Q: What does DFT (PBEsol) give for SnTiBa2O6 (Fm-3m) (-2.25% (001) biaxial strain)?
A: The ΔE vs. the undeformed cell is 15.44 meV atom⁻¹ and the mean in-plane normal stress in the tension-positive convention is -8.384 GPa.

Task: estimate the r2SCAN meta-GGA result for Al2Li3La (P6/mmm) (+0.5% [11-20] uniaxial strain).
Answer: ΔE vs. the undeformed cell -1.695 meV atom⁻¹

Task: estimate the PET-OMat-S (machine-learned potential) result for Co5Ir2 (R-3m) (+0.75% (0001) biaxial strain).
Answer: ΔE vs. the undeformed cell 2.096 meV atom⁻¹ and mean in-plane normal stress in the tension-positive convention 3.578 GPa

Task: estimate the PET-OMat-S (machine-learned potential) result for Ge3Sn8C (P3m1) (+3% biaxial strain in the (0001) plane).
Answer: ΔE vs. the undeformed cell 13.51 meV atom⁻¹ and mean in-plane normal stress in the tension-positive convention 2.303 GPa